DFT results

compound & space group & theory & G-modulus [GPa] & elastic modulus (E) [GPa] \\
\hline
monoclinic Sc4Hf4SnC6 & P2/m & r²SCAN & 71 & 177 \\
trigonal Ti2Cd4N & P-3m1 & r²SCAN & 57 & 144 \\
Ti8MoC6Sb2 & Pc & r²SCAN & 101 & 252 \\
orthorhombic TaPt3 & Pmmn & r²SCAN & 97 & 261 \\
TiMn2Co4Sb3 & P3m1 & r²SCAN & 81 & 205 \\
Heusler YCu2In & Fm-3m & r²SCAN & 42 & 110 \\
orthorhombic InRh3Te2S3 & P2_12_12_1 & r2SCAN+rVV10 & 69 & 175 \\
monoclinic Ti7Nb2C6Sb2 & C2/m & r²SCAN & 107 & 262 \\
tetragonal Ni3Al2Si & P4/mmm & r²SCAN & 76 & 202 \\
monoclinic Cu16SiB16S31 & P2 & r²SCAN & 65 & 165 \\
monoclinic Ac4TeS5 & Cc & r2SCAN+rVV10 & 28 & 71 \\
orthorhombic HfF3 & Pnma & r²SCAN & 56 & 143 \\
monoclinic Y4Hf6Ga2N5 & C2/m & PBEsol & 98 & 241 \\
monoclinic BaSr3In2O6Cl2 & P2_1 & r²SCAN & 38 & 98 \\
tetragonal Er8Os5Cu3 & P4/mmm & r²SCAN & 57 & 149 \\
rhombohedral TlTbS2 & R-3m & r2SCAN+rVV10 & 30 & 76 \\
hexagonal CaTa4O11 & P6_322 & r²SCAN & 56.9 & 155 \\
cubic Ta4Co2N & Fd-3m & r²SCAN & 121 & 314 \\
La2GaAlN4 & I-4 & r²SCAN & 57 & 149 \\
orthorhombic Ti3Ta5Ir8Cu3Si8 & Amm2 & r²SCAN & 68 & 184 \\
hexagonal WO3 & P6cc & r²SCAN & 46 & 125 \\
hexagonal Ca2CuGa2P3 & P-6m2 & r²SCAN & 54 & 130 \\
tetragonal Mn4SnGe & P4/nmm & r²SCAN & 36 & 93 \\
rhombohedral CuZnScS3 & R3m & r²SCAN & 39 & 102 \\
monoclinic YBi6SbS12 & P2_1/m & r2SCAN+rVV10 & 22 & 55 \\
monoclinic Ba7Ge4Te5 & Pm & r²SCAN & 10 & 27 \\
trigonal LiTa6Nb12C15S6 & P31m & r²SCAN & 83 & 204 \\
tetragonal KRu4Rh4Ga6Bi2 & P4/mmm & r²SCAN & 41 & 102 \\
HfAl8C7 & R-3m & r²SCAN & 130 & 314 \\
triclinic Ti2ON2 & P1 & r2SCAN+rVV10 & 116 & 299 \\
monoclinic CaCu3AlSi & P2/m & r²SCAN & 65 & 162 \\
trigonal RhIr2 & P-3m1 & r²SCAN & 216 & 536 \\